Simulation summary

Li6Nb5WOF35 (space group No. 1), (0 0 1) facet
functional: r²SCAN+rVV10
electron affinity E_ea calculated with a semilocal XC functional: 5.51 eV
IE (semilocal DFT): 10.29 eV

Zn21S20 (space group No. 8)
functional: HSE
calculated band gap: 3.15 eV